## Ti3Pt intermetallic in Pm-3n, no. 223, 4.5 GPa
rVV10 results
density of states N(E) averaged over approximately EF ± 0.2 eV: 1.270 states/eV per atom